First-principles data

crystal  space group  case  functional  remark  result
orthorhombic TiAlN₂  Pmmn  -  r2SCAN  -  ρ 4.065 g/cm3; mean nearest-neighbour distance 1.933 angstrom
orthorhombic Ga₂Sn₄BiAs  Aem2  +3.6% biaxial strain in the (001) plane, other dimensions held  r2SCAN  -  density of states within about 0.4 eV of the Fermi energy 0.147 states/eV per atom; strain energy per atom 23.56 meV/atom; average in-plane normal stress (+ tensile, − compressive) 3.053 GPa
triclinic Pd₈Ni₃Pt  P1  -1.6% uniaxial strain along [100]  PBEsol  -  longest Pt–neighbour distance in the first coordination sphere 2.843 angstrom; average lateral strain 0.662 %
trigonal In₆P₃AsSb₂  P3m1  -  OFR2  -  calculated VBM–CBM gap 0.00 eV
triclinic C₁₀H₁₅N₃S₈  P1  -  revTPSS  -  calculated smallest direct gap 1.725 eV
YNb2Al4  I4/mmm  -  PBEsol  -  density of states within about 0.2 eV of the Fermi energy 0.558 states/eV per atom; Hill-averaged shear modulus GH 79.46 GPa; Young's modulus (Voigt–Reuss–Hill average) 194.9 GPa; elastic constant C11 210.3 GPa; elastic constant C12 91.34 GPa; elastic constant C13 68.11 GPa
monoclinic C₃H₃BrN₂O₃  P2₁/m  -  r2SCAN+rVV10  -  formation energy per atom -0.12 eV/atom
monoclinic PdTa₂Se₆  C2/m  -  LDA  doubtful: it includes the strain energy of another functional's geometry  formation energy per atom -0.59 eV/atom